ZrAs2Se5 [P-1, No. 2]; the learned potential PET-MAD, at its own relaxed structure and not DFT's; MLIP-relaxed volume: 27.96 Å^3/atom; MLIP formation energy (MLIP-relaxed structures): -0.673 eV/atom; MLIP energy above competing phases (MLIP-relaxed structures): 9 meV atom⁻¹
Mg3InN3 (magnesium indium nitride) [R3m, No. 160]; the learned potential PET-MAD, at its own relaxed structure and not DFT's; MLIP-relaxed volume: 13.40 Å^3/atom; MLIP formation energy (MLIP-relaxed structures): -0.573 eV/atom; MLIP energy above competing phases (MLIP-relaxed structures): 115 meV atom⁻¹
ZnHfMoO6 (zinc hafnium molybdenum oxide) [P-1, No. 2]; the learned potential PET-MAD, at its own relaxed structure and not DFT's; MLIP-relaxed volume: 11.51 Å^3/atom; MLIP formation energy (MLIP-relaxed structures): -2.491 eV/atom; MLIP energy above competing phases (MLIP-relaxed structures): 104 meV atom⁻¹
Nb3Co11Si3 (niobium cobalt silicide) [P2_1/m, No. 11]; the learned potential PET-OMATPES, at its own relaxed structure and not DFT's; MLIP-relaxed volume: 12.22 Å^3/atom; MLIP formation energy (MLIP-relaxed structures): -0.272 eV/atom; MLIP energy above competing phases (MLIP-relaxed structures): 86 meV atom⁻¹